Cd2PCl in R3m, no. 160, under biaxial strain of +2.4% in the (0001) plane, other dimensions fixed / DFT-PBEsol / strain energy Es 9.904 meV/atom / mean in-plane stress σ∥ (positive = tensile) 2.552 GPa